First-principles data

Calculations on a bismuth dopant on a tellurium site (next to 3 Mo) in MoSe2TaTe2 (space group P3m1) (25% Bi doping, +1.2% biaxial strain in the (0001) plane) with DFT (PBE) (remark: doubtful) yield an electronic DOS in a window of about ±0.4 eV centered on the Fermi energy of 0.594 states/eV per atom. With optB88-vdW, we obtain for a neutral vanadium vacancy in AlC2V (space group P6_3mc) (32 atoms per supercell) (remark: doubtful) a net spin magnetisation per cell of 0.136 Bohr magnetons and a maximum local spin moment of 0.014 Bohr magnetons.